DFT results

bare (100) face of TiN, reaction [C4H7O2]* + MoO2Cl2 → Cl* + [C4H7O2]MoO2Cl* at a full inhibitor layer of butanoic acid (bound by nPrCOOH → C4H7O2* + ½ H2; 5.6 per nm²), 1.78 nm² cell by optB88-vdW//r²SCAN+rVV10 (remark: not checked against measurements; from a constrained structure, not a true saddle; the constraint may raise the top) => energy of the transition state with respect to the separated reactants 1.12 eV
dehydrated amorphous SiO2 with 1.4 free OH groups per nm² and strained, exposed Si atoms, bis(ethylbenzene)molybdenum adsorbed, 1.45 nm² cell by r²SCAN+rVV10 (remark: one patch of a glass that a learned potential made; the slab has a lower form) => nearest-neighbor distance from the molecule's Mo to surface Si 2.84 Å, maximum Mo-C bond strain in the molecule on adsorption 5 %, Bader net charge of the adsorbate 0.70 e
bare W(110) surface, reaction Hf(NMe2)4 → Hf(NMe2)3* + NMe2* (Hf(NMe2)4 = tetrakis(dimethylamido)hafnium) at a full inhibitor layer of pinacolborane (bound by HBpin → BC6H12O2* + ½ H2; 2.7 per nm²), 1.48 nm² cell, gas at 10 Pa by transition-state theory on optB88-vdW//r²SCAN+rVV10 (remark: not checked against measurements; from a constrained structure, not a true saddle; the final products' energy is unknown; the inhibitors move aside, over an unknown barrier; with estimated vibrations) => log10(r_net / s⁻¹) per site at 150 °C, competing reactions neglected -56.6, log10(r_net / s⁻¹) per site at 250 °C, competing reactions neglected -47.1, log10(r_net / s⁻¹) per site at 350 °C, competing reactions neglected -40.7
bare Cu(100) surface, bis(ethylcyclopentadienyl)ruthenium adsorbed on a full inhibitor layer of aniline (bound by aniline → C6H6N* + ½ H2; 3.9 per nm²), 1.01 nm² cell by rev-vdW-DF2//r²SCAN+rVV10 (remark: not checked against measurements; crowded by its periodic images) => adsorption energy for molecular (undissociated) adsorption, negative if favorable -0.77 eV
bare Ru(0001), reaction MoOCl4 → MoCl4* + O*, 1.01 nm² cell, gas at 10 Pa by transition-state theory on optB88-vdW//r²SCAN+rVV10 (remark: r2SCAN+rVV10 missed its lab check on sticking probabilities; a higher saddle may lie on the way; a lower path may exist; a lower, reacted state exists; with estimated vibrations) => log10(r_net / s⁻¹) per site at 150 °C, competing reactions neglected 4.2, log10(r_net / s⁻¹) per site at 250 °C, competing reactions neglected 4.2, log10(r_net / s⁻¹) per site at 350 °C, competing reactions neglected 4.1, log10(r_net / s⁻¹) per site at 450 °C, competing reactions neglected 4.1
OH-terminated amorphous HfO2 (6.7 OH nm⁻²), reaction O-[C3H9Si]* + InMe3 → O-InMe2* + [C3H9Si]Me (InMe3 = trimethylindium) at a full inhibitor layer of (dimethylamino)trimethylsilane (bound by SiMe3(NMe2) + H* → SiC3H9* + C2H7N; 2.5 per nm²), less one molecule per cell,, 1.19 nm² cell, gas at 10 Pa by transition-state theory on optB88-vdW//r²SCAN+rVV10 (remark: not checked against measurements; one patch of a glass that a learned potential made; with estimated vibrations) => log10(r_net / s⁻¹) per site at 150 °C, competing reactions neglected -17.4, log10(r_net / s⁻¹) per site at 250 °C, competing reactions neglected -14.6, log10(r_net / s⁻¹) per site at 350 °C, competing reactions neglected -12.7
amorphous Ta2O5 with 4.7 OH per nm², reaction O-H* + MoCp2H2 → O-MoH2(C5H5)* + CpH (MoCp2H2 = bis(cyclopentadienyl)dihydridomolybdenum), 1.27 nm² cell, gas at 10 Pa by transition-state theory on optB88-vdW//r²SCAN+rVV10 (remark: r2SCAN+rVV10 missed its lab check on sticking probabilities; one patch of a glass that a learned potential made; the slab has a lower form; with estimated vibrations) => log k (base 10, k in s⁻¹) for the surface reaction from the adsorbed state at 250 °C -5.9
Si(100)(2×1) saturated with one OH/H pair per dimer (all OH on one side of the row), reaction O-H* + Hf(MeCp)2Me(OMe) → O-Hf(MeCp)2Me* + MeOH (Hf(MeCp)2Me(OMe) = methoxo(methyl)bis(methylcyclopentadienyl)hafnium), 1.18 nm² cell, gas at 10 Pa by transition-state theory on optB88-vdW//r²SCAN+rVV10 (remark: r2SCAN+rVV10 missed its lab check on sticking probabilities) => log10(r_net / s⁻¹) per site at 150 °C, competing reactions neglected 3.8, log10(r_net / s⁻¹) per site at 250 °C, competing reactions neglected 2.3, log10(r_net / s⁻¹) per site at 350 °C, competing reactions neglected 1.2, log10(r_net / s⁻¹) per site at 450 °C, competing reactions neglected 0.4
dimerized (100) face of Si0.5Ge0.5 (2×1 reconstruction, every dimer atom singly H-terminated), reaction Ge-H* + SiH3Cl → Ge-Cl* + SiH4, 1.22 nm² cell, gas at 10 Pa by transition-state theory on ωB97M-V//r²SCAN+rVV10 (remark: r2SCAN+rVV10 missed its lab check on sticking probabilities; one random arrangement of the alloy) => Ea(from adsorbed state, 250 °C) in the Arrhenius rate law 1.70 eV, log k (base 10, k in s⁻¹) for the surface reaction from the adsorbed state at 250 °C -4.0, decadic logarithm of the reverse reaction rate constant, k in s⁻¹, at 250 °C -2.5, log10 of the reactive sticking coefficient at 250 °C -16.9
amorphous MoO3 with 4.1 OH per nm² (a model of molybdenum's native oxide), reaction Ru(EtCp)(dmpd) → RuC14H20* (in which its Ru-C bond parts; Ru(EtCp)(dmpd) = (2,4-dimethylpentadienyl)(ethylcyclopentadienyl)ruthenium), 1.46 nm² cell by optB88-vdW//r²SCAN+rVV10 (remark: not checked against measurements; one patch of a glass that a learned potential made; the path was followed in a higher electronic state) => reaction energy from the separated reactants to the adsorbed products -1.90 eV
bare NiSi(010) surface, indexed in Pnma with b as the shortest axis, reaction Hf(NMe2)4 → C8H23HfN4* + H* (by C-H scission; Hf(NMe2)4 = tetrakis(dimethylamido)hafnium) at a full inhibitor layer of butanethiol (bound by BuSH → C4H9S* + H*; 4.4 per nm²), less one molecule per cell,, 1.13 nm² cell by rev-vdW-DF2//r²SCAN+rVV10 (remark: not checked against measurements; a product has no bond to the surface, and might desorb; the inhibitors move aside, over an unknown barrier; the reference layer relaxed to a lower form; the slab has a lower form) => reaction energy from the separated reactants to the adsorbed products 1.01 eV
OH-terminated wurtzite ZnO(0001) with a bridging hydroxyl density of 5.6 nm⁻², reaction Ru(tmm)(CO)3 → RuC7H6O3* (in which the surface's O-H bond parts; Ru(tmm)(CO)3 = tricarbonyl(trimethylenemethane)ruthenium) at a full inhibitor layer of (dimethylamino)trimethylsilane (bound by SiMe3(NMe2) + H* → SiC3H9* + C2H7N; 2.8 per nm²), less one molecule per cell,, 1.44 nm² cell, gas at 10 Pa by transition-state theory on ωB97M-V//r²SCAN+rVV10 (remark: not checked against measurements; other bonds change too; the polar slab has an unscreened field; the product can fall back, so it assumes a further step that takes 1 s; with estimated vibrations) => log10(r_net / s⁻¹) per site at 150 °C, competing reactions neglected -3.8, log10(r_net / s⁻¹) per site at 250 °C, competing reactions neglected -6.0, log10(r_net / s⁻¹) per site at 350 °C, competing reactions neglected -7.5
amorphous Al2O3 with 7.2 OH per nm², carrying the product of O-H* + RuCpEt(CO)2 → O-RuEt(CO)2* + CpH, reaction RuEt(CO)2* + H2 → RuH(CO)2* + C2H6, 1.11 nm² cell, gas at 10 Pa by transition-state theory on r²SCAN+rVV10 (remark: not checked against measurements; a higher saddle may lie on the way; one patch of a glass that a learned potential made; the precursor's own reaction is doubtful; the slab has a lower form) => Ea(from adsorbed state, 250 °C) in the Arrhenius rate law 0.53 eV, log10(A / s⁻¹) for the reaction from the adsorbed state at 250 °C 9.8, log k (base 10, k in s⁻¹) for the surface reaction from the adsorbed state at 250 °C 4.7, decadic logarithm of the reverse reaction rate constant, k in s⁻¹, at 250 °C 2.7, log10 of the reactive sticking coefficient at 250 °C -8.1
disordered RuO2 layer on Ru(0001), with 3.8 OH per nm² (a model of ruthenium's native oxide), carrying the product of O-H* + MoOCl4 → O-MoOCl3* + HCl, H2 adsorbed, 1.57 nm² cell by r²SCAN+rVV10 (remark: one patch of a glass that a learned potential made) => nearest-neighbor distance from the molecule's H to surface Mo 2.62 Å, Bader net charge of the adsorbate 0.02 e
Si3N4 (amorphous, 4.3 F and 4.3 NH per nm² of surface), bis(ethylcyclopentadienyl)ruthenium adsorbed, 1.16 nm² cell by transition-state theory on rev-vdW-DF2//r²SCAN+rVV10 (remark: not checked against measurements; crowded by its periodic images; one patch of a glass that a learned potential made; the slab has a lower form) => activation energy for molecular desorption from the Arrhenius equation at 250 °C 0.66 eV, 150 °C rate constant for desorption as the intact molecule, as log10(k/s⁻¹) 9.5, 250 °C rate constant for desorption as the intact molecule, as log10(k/s⁻¹) 11.0, 350 °C rate constant for desorption as the intact molecule, as log10(k/s⁻¹) 12.0, 450 °C rate constant for desorption as the intact molecule, as log10(k/s⁻¹) 12.7
bare Cu(111) versus hydroxylated rutile SnO2(110), with 4.7 terminal OH and 4.7 bridging OH per nm², initial uptake of (cyclopentadienyl)tris(dimethylamido)hafnium with no inhibitor, precursor at 10 Pa by transition-state theory on optB88-vdW//r²SCAN+rVV10 (no better than guessing on published processes) (remark: r2SCAN+rVV10 missed its lab check on sticking probabilities; first steps on ideal surfaces, not a film's selectivity; this approach missed its lab check on selectivity; uptake on Cu(111) may be too high; uptake on SnO2 may be too high) => log10[uptake rate on Cu(111) / uptake rate on SnO2] at 150 °C -0.1, log10[uptake rate on Cu(111) / uptake rate on SnO2] at 250 °C -0.8, log10[uptake rate on Cu(111) / uptake rate on SnO2] at 350 °C -1.6
bare Mo(110), reaction Ru(acac)2(CO)2 → C12H13O6Ru* + H* (by C-H scission; Ru(acac)2(CO)2 = bis(acetylacetonato)dicarbonylruthenium), 1.54 nm² cell, gas at 10 Pa by transition-state theory on r²SCAN+rVV10 (remark: this method missed its lab check on sticking probabilities; a lower path may exist; the adsorbed molecule has a nearly broken bond; with estimated vibrations) => log10(r_net / s⁻¹) per site at 150 °C, competing reactions neglected 4.1, log10(r_net / s⁻¹) per site at 250 °C, competing reactions neglected 4.1, log10(r_net / s⁻¹) per site at 350 °C, competing reactions neglected 4.0, log10(r_net / s⁻¹) per site at 450 °C, competing reactions neglected 4.0